DFT results

Calculations on Si0.57Y0.38Al0.05O1.78 glass with DFT-r2SCAN (remark: a learned potential made the glass) yield a static dielectric constant of 8.79.
Calculations on Fe0.41Co0.25B0.34 glass with DFT-r2SCAN (remark: a learned potential made the glass) yield a ρ of 7.386 g/cc, a mean coordination number (MCN) of 11.8, an average distance between bonded atoms of 2.360 Å and an E_form of -0.0440 eV per atom.
With r²SCAN with HSE06's shift, we obtain for La0.6Hf0.23Sc0.17O1.62 glass (remark: a learned potential made the glass) a computed optical band gap (Tauc) of 5.23 eV and a real part of the refractive index at 633 nm of 2.083.
With DFT-r2SCAN, we obtain for ZrHfOx glass (Zr:Hf = 63:37) (remark: a learned potential made the glass) a static dielectric constant of 22.1.
Calculations on As0.15S0.85 glass with r²SCAN with HSE06's shift (remark: a learned potential made the glass) yield a real part of the refractive index at 1550 nm of 2.159.
With DFT-r2SCAN, we obtain for Al0.55Zr0.34Ba0.11O1.62 glass (remark: a learned potential made the glass) a static dielectric constant of 13.8.
With DFT-r2SCAN, we obtain for amorphous Zr58Ta30Nb12 oxide (remark: a learned potential made the glass) a static dielectric constant of 22.9.
Calculations on W0.74N0.26 glass with DFT-r2SCAN (remark: a learned potential made the glass) yield a ρ of 16.56 g/cc, a mean coordination number (MCN) of 10.3, an average distance between bonded atoms of 2.701 Å and an E_form of 0.148 eV per atom.
With r²SCAN with HSE06's shift, we obtain for amorphous 83.7SiO2-7Na2O-4.7B2O3-4.7P2O5 (mol%) (remark: a learned potential made the glass) a computed optical band gap (Tauc) of 7.02 eV and a real part of the refractive index at 633 nm of 1.468.
With DFT-r2SCAN, we obtain for amorphous Si90La10 oxide (remark: a learned potential made the glass) a computed E_g (with band tails) of 4.69 eV.
With a learned potential, we obtain for Ge0.32Te0.224S0.456 glass a ρ of 3.585 g/cc, a number density of 32.48 atoms/nm³ and an average CN of 2.664.
With r²SCAN with HSE06's shift, we obtain for Nb0.54La0.46O2.04 glass (remark: a learned potential made the glass) a computed optical band gap (Tauc) of 4.61 eV and a real part of the refractive index at 633 nm of 2.084.
With DFT-r2SCAN, we obtain for Y0.5Nb0.22La0.16Al0.12O1.72 glass (remark: a learned potential made the glass) a static dielectric constant of 21.4.
Calculations on Al0.66Si0.17Ti0.17O1.67 glass with DFT-r2SCAN (remark: a learned potential made the glass) yield a static dielectric constant of 9.34.
Calculations on Sb0.25Te0.37Se0.38 glass with r²SCAN+rVV10 (remark: a learned potential made the glass) yield a ρ of 5.433 g/cc, an E-modulus of 18.0 GPa, an average distance between bonded atoms of 2.711 Å and an E_form of -0.0512 eV per atom.
With DFT-r2SCAN, we obtain for Zn0.67Ga0.26Sn0.07O1.2 glass (remark: a learned potential made the glass) a static dielectric constant of 12.4.